Formula & Space group & Functional & Absorption of a small sphere in water (400 to 700 nm) [μm²/μm³] & Absorption of a small sphere in water (700 to 1350 nm) [μm²/μm³] \\
\hline
trigonal CaMgAg₂Al₂ & P3̄m1 & DFT (r2SCAN) & 16 & 4.4 \\
Sc2ZrPd4Ge4 & Immm & DFT (r2SCAN) & 14 & 4.9 \\
monoclinic Sr₂Au₂Sn & C2/c & DFT (r2SCAN) & 29 & 5.7 \\
monoclinic Cu₂SeCl₂ & C2/c & DFT (r2SCAN) & 27 & 10 \\
tetragonal Ti₂Ru₅GaB₂ & P4/mbm & DFT (r2SCAN) & 8.5 & 4.5 \\
tetragonal YAg₂Al₂ & P4/nmm & DFT (r2SCAN) & 24 & 5.1 \\
orthorhombic NiCu₅Al₂ & Pbam & DFT (r2SCAN) & 23 & 3.6 \\
Ti5Sn3P & P63/mcm & DFT (r2SCAN) & 15 & 4.9 \\
Cu5Au2Ga & I4/mmm & DFT (r2SCAN) & 28 & 1.7 \\
orthorhombic BaPd₂Si & Pmmn & DFT (r2SCAN) & 27 & 4.7 \\
hexagonal Zr₆AuSb₂ & P6̄2m & DFT (r2SCAN) & 16 & 4.5 \\
SrIn2Ga2 & I4/mmm & DFT (r2SCAN) & 12 & 4.4 \\
monoclinic La₆RhSe₅ & C2/m & r2SCAN+rVV10 & 17 & 15 \\
monoclinic Pd₂CuAg₆ & C2/m & DFT (r2SCAN) & 27 & 4.3 \\
cubic AcS & Fm3̄m & r2SCAN+rVV10 & 59 & 4.9 \\
YNiZn4 & P-6m2 & DFT (r2SCAN) & 19 & 6.9 \\
rhombohedral BaAgAuIn & R3m & DFT (r2SCAN) & 33 & 5.3 \\
monoclinic BaCu₃Ga₂ & C2/m & DFT (r2SCAN) & 25 & 4.5 \\
orthorhombic CaMgSn₅ & Cmmm & DFT (r2SCAN) & 9.1 & 2.7 \\
hexagonal LaRh₃In₂ & P6/mmm & DFT (r2SCAN) & 21 & 5.2 \\
Sc6Rh5Al7 & P63/mcm & DFT (r2SCAN) & 18 & 4.3 \\
tetragonal LaGaBi₂ & P4/mmm & r2SCAN+rVV10 & 15 & 3.2 \\
monoclinic BaPd₂Si₂ & C2/c & DFT (r2SCAN) & 23 & 6.6 \\
orthorhombic Ca₄CuAuN₂ & Amm2 & DFT (r2SCAN) & 23 & 6.5 \\
monoclinic Ba₃RhIn & C2/m & DFT (r2SCAN) & 21 & 6.9 \\
tetragonal Mg₂Sb & I4/mmm & DFT (r2SCAN) & 9.7 & 2.1 \\
tetragonal BaRhPF & P4/nmm & DFT (r2SCAN) & 15 & 12 \\
HfRhPt6 & P4/mmm & DFT (r2SCAN) & 11 & 4.4 \\
Cu3Ir4O12 & Im-3 & r2SCAN+U & 12 & 19 \\
hexagonal Pt₃Ga₂ & P6₃/mmc & DFT (r2SCAN) & 11 & 4.9 \\
Ca2Rh4GaSn3 & P-4m2 & DFT (r2SCAN) & 26 & 5.2 \\
1T'-TaTe₂ & - & r2SCAN+rVV10 & 14 & 7.1 \\